r2SCAN gives the (100) facet of calcium tin sulfide Ca₂SnS₄ [No. 55] (d_slab = 10.6 Å) an electron affinity of 4.6 eV.
r2SCAN+rVV10 gives the (001) surface of Ca3CrN3 [Cmcm] (5.0 Å film) a calculated band gap of 0.5 eV.
vdW-DF-cx predicts that intermetallic Hf₃TaRu₂ [No. 123] has a density of states within about 0.4 eV of the Fermi level of 0.650 states/eV per atom.
PBEsol+DMFT predicts that the lithium cobalt oxide Li₃₅CoO₃₆ [No. 166] has a largest lasting moment of a d shell in the paramagnet of 1.922 μB and a largest instantaneous moment of a d shell of 1.965 μB.
HSE06 gives Y2CuSe [P21/m] a density of states within about 0.4 eV of the Fermi level of 0.480 states/eV per atom.
MS0 gives the intermetallic BaCaAu₂ (110) surface [No. 225] (d_slab = 5.3 Å) (remark: doubtful) a density of states within about 0.2 eV of the Fermi level of 0.704 states/eV per atom.
PBEsol gives KRbU2O6 [Fm-3m] a largest spin moment on one atom of 0.846 μB.
PBEsol gives Tl₂ReCl₂Br₄ [No. 12] (remark: not the ground state) a volume of 28 Å³ per atom.
SevenNet-0 (machine-learned potential) predicts that Ti3VPd8 [C2/m] has a shear modulus (Hill average) of 34.70 GPa, a Young's modulus (Hill average) of 97.29 GPa, a highest zone-centre vibration of the computed cell of 189.1 cm⁻¹, an energy of mixing from VPd2 and TiPd2 in the Immm structure of -14.38 meV/atom, a Poisson's ratio (Hill average) of 0.402 and a longitudinal speed of sound in a polycrystal of 4.732 km/s.
HSE06 gives InGaPSb [No. 8] a calculated band gap of 0.4 eV.
PET-OMat-S (machine-learned potential) predicts that a neutral S-site vacancy (next to 1 Nb and 2 V) in a sheet of vanadium molybdenum niobium sulfide VMoNbS₆ (27-atom supercell, elemental reference states) has a formation energy of 1.8 eV.
r2SCAN predicts that a (100) slab of Sc₅SbSe₅ (ca. 12 Å thick, in the ordered crystal's own setting) has a work function of 3.8 eV.
r2SCAN+rVV10 gives a neutral Sc vacancy in Sc2TeS [P63/mmc] (32-atom cell) a density of states within about 0.4 eV of the Fermi level of 0.408 states/eV per atom.
HSE06 gives a neutral O vacancy (next to 1 Al) in MgLuAlO4 [R3m] (28-atom cell) a calculated widest gap near the Fermi level of 2.740 eV and a calculated gap between filled and empty levels of 2.740 eV.
HSE06 predicts that the BaHOBr (010) surface [No. 62] (d_slab = 6.5 Å) has an ionization energy of 6.6 eV.
PBEsol gives the intermetallic WMn₂Ga (110) surface [No. 123] (d_slab = 4.2 Å) a work function of 4.9 eV.
HISS predicts that the (110) surface of CaSn2S5 [P-1] (7.7 Å film) has an electron affinity of 5.3 eV.
r2SCAN predicts that a substitutional Cd impurity at the Cu site in θ-Al₂Cu (x_Cd = 25%) has a density of states within about 0.4 eV of the Fermi level of 0.294 states/eV per atom.
LDA predicts that a nanosheet of indium gallium selenide In₃GaSe₄ [No. 6] (1 ML) (remark: doubtful) has an ionization energy of 6.0 eV.
HSE06 predicts that a substitutional Sn impurity at the Al site (next to 6 Ni) in intermetallic Pt₂Ni₂Cu₂Al₉ [No. 164] (1 of 27 replaced) has a substitution energy of 1.0 eV.
LDA gives P substituting for Se (3-fold site) in RbTlCdSe2 [C2/m] (1 in 12) (remark: doubtful: it includes the strain energy of another functional's geometry) a substitution energy of 2.1 eV.
HSE06 gives a neutral Ni vacancy in LaNi2GeN [C2/c] (30-atom cell, from the pure elements) (remark: doubtful: it includes the strain energy of another functional's geometry) a formation energy of 1.5 eV.
PBEsol+DMFT gives intermetallic Co₂Pt [No. 62] a largest lasting moment of a d shell in the paramagnet of 1.150 μB, a largest instantaneous moment of a d shell of 1.756 μB and a mass enhancement of the quasiparticles of 2.811.
PBEsol gives the francium rubidium copper telluride FrRbCu₂Te₂ [No. 8] a transverse speed of sound in a polycrystal of 1.248 km/s and an elastic Debye temperature of 129.3 K.
r2SCAN predicts that a neutral S antisite on the Cr site in chromium nickel gallium sulfide Cr₄NiGaS₈ [No. 216] (28-atom supercell, elemental reference states) (remark: doubtful) has a formation energy of 4.2 eV.
N12-SX predicts that a neutral N interstitial in scandium indium aluminum nitride Sc₂In₃AlN₆ [No. 8] (24-atom host supercell) has a calculated widest gap near the Fermi level of 1.282 eV, a calculated gap between filled and empty levels of 1.282 eV, a net spin moment of the cell of 0.998 μB and a largest spin moment on one atom of 0.280 μB.
PBEsol predicts that a substitutional Pb impurity at the In site in In₂GaP₂Sb [No. 119] (1 of 10 replaced) has a substitution energy of 1.2 eV.
r2SCAN gives a neutral As-site vacancy (site 3 of 4) in In₄Al₃As₄Sb₃ [No. 44] (28-atom host supercell) (remark: doubtful) a net spin moment of the cell of 0.334 μB and a largest spin moment on one atom of 0.040 μB.
HISS gives a neutral Br-site vacancy in a sheet of PtSe₂Br₂ (20-atom host supercell) (remark: doubtful) an electron affinity of 5.8 eV.
r2SCAN+SOC predicts that the intermetallic BaAg₂Bi₂ (100) surface [No. 129] (d_slab = 7.4 Å) has a density of states within about 0.2 eV of the Fermi level of 0.444 states/eV per atom.
PBEsol predicts that YPd3Au4 [C2/m] has a density of states within about 0.4 eV of the Fermi level of 0.496 states/eV per atom.
N12 predicts that the (001) facet of nickel tin antimonide Ni₈Sn₂Sb [No. 71] (d_slab = 5.5 Å) has a density of states within about 0.2 eV of the Fermi level of 0.772 states/eV per atom.